## hydroxylated Al2O3(0001) of the α phase, with 15.3 bridging OH groups per nm², reaction O-H* + NbF5 → O-NbF4* + HF (first ligand exchange), 1.37 nm² supercell
HSE06-D3(BJ)//r²SCAN+rVV10 results
remark: not checked against measurements; includes a rearrangement of the surface; other bonds change too
adsorption energy before reaction (negative if bound): -1.90 eV

## amorphous In-Ga oxide (In:Ga = 1:5), O atom (bonded to 3 Ga at 1.82 to 2.00 Å), defect-free, quenched sample 4
r2SCAN meta-GGA results
remark: such values missed their lab check; a learned potential made the glass
quadrupole coupling C_Q of ¹⁷O: 4.82 MHz
field-gradient asymmetry η: 0.77

## monoclinic hafnia in P21/c, Co at the Hf position (Co_{Hf}), q = -2, spin state 2S = 3
DFT (PBEsol) results
distance from Co to O (the 7th nearest O): 2.37 Å
stretching force constant between Co and O (the 7th nearest O): -1.0 eV/Å²

## antiferrodistortive STO, Os at the Ti position (Os_{Ti}), charge +1, spin 3/2, about C1 symmetry, nucleus: O with 2 Ti at 1.88 to 2.03 Å and 2 Sr at 2.68 to 2.70 Å, 4.27 Å from the atom with the most spin, mean of 2 alike
DD-PBE0 on HSE06 geometries results
remark: some of the distortion may be the host's own
isotropic ¹⁷O hyperfine coupling a: -0.31 MHz
axial ¹⁷O hyperfine coupling b (A∥ = a + 2b): -0.42 MHz
quadrupole coupling eQVzz/h of ¹⁷O: -0.89 MHz
net spin on the atom (in its Voronoi cell): 0.006 electrons